DFT results

orthorhombic ordered TiNbSe₀.₅S₀.₅ [Imma]; r2SCAN+D3(BJ); avg. distance from S to its 5 NNs: 2.509 Å
orthorhombic ordered Nb₂Te₀.₅S₀.₅ [Imma]; r2SCAN+D3(BJ); avg. distance from S to its 5 NNs: 2.544 Å
monoclinic yttrium silver sulfide (YAgS₂) [C2/m]; HSE; avg. distance from S to its 5 NNs: 2.700 Å